r²SCAN gives K3SmGa3B12S12I (space group P6322, #182) a valence-band separation Ev1 − Ev2 of 0.00 eV.